Simulation summary

Hf2ZrS4Se2 (P3m1); DFT-LDA (remark: doubtful: the gap is so narrow that the bands may be inverted); m_e* 0.44 m₀
CsTaO3 (R-3); revTPSS; m_e* 0.97 m₀
In3AlSe6 (Cm); DFT-LDA (remark: doubtful: the gap is so narrow that the bands may be inverted); m_e* 0.31 m₀
half-Heusler CoSnV; r2SCAN meta-GGA; m_e* 0.47 m₀
rhombohedral Ba3CaSi8 (R32); HSE06 hybrid DFT (remark: doubtful: the gap is so narrow that the bands may be inverted); m_e* 0.37 m₀
half-Heusler CaLiP; r2SCAN+D3(BJ); m_e* 0.62 m₀
Cd2Hg2ZnSe5 (Cm); r2SCAN meta-GGA; m_e* 0.04 m₀
Mg2CdZnO4 (R-3m); DFT-LDA; m_e* 0.25 m₀
triclinic AgCdCuGeS3Se (P1); r2SCAN meta-GGA; m_e* 0.11 m₀
rhombohedral AgLaLu4S8 (R3m); MVS; m_e* 0.57 m₀
Li2ZnSiS4 (I-42m); r2SCAN meta-GGA; m_e* 0.29 m₀
orthorhombic Cs2Se3Sn (Cmcm); r2SCAN meta-GGA; m_e* 0.77 m₀
trigonal AsClSe (P3m1); rev-vdW-DF2; m_e* 0.28 m₀
ScGaBi2S6 (Pm); r2SCAN+rVV10+SOC (remark: doubtful); m_e* 0.78 m₀
rhombohedral ClF6K (R-3); DFT (PBEsol) (remark: doubtful); m_e* 3.00 m₀
cubic F6In2MnZn (Fm-3m); r2SCAN+rVV10; m_e* 0.42 m₀
orthorhombic Br3Cs3IRb (Amm2); r2SCAN+D3(BJ)-ATM; m_e* 0.38 m₀
trigonal C4HfSiTi2 (P3m1); TASK; m_e* 0.69 m₀
rhombohedral BaMgTe2 (R-3m); DFT (PBEsol); m_e* 0.38 m₀
LuTeH (P-6m2); WC; m_e* 0.28 m₀
BaSr3H6Br2 (Cm); optPBE-vdW (remark: doubtful); m_e* 0.56 m₀
trigonal Al3AsPSb (P3m1); r2SCAN meta-GGA; m_e* 0.34 m₀
tetragonal Al2N4SnZn (I-4); mBJ; m_e* 0.28 m₀
tetragonal AgAl2CuSe4 (I-42m); r2SCAN+D3(BJ)-ATM; m_e* 0.16 m₀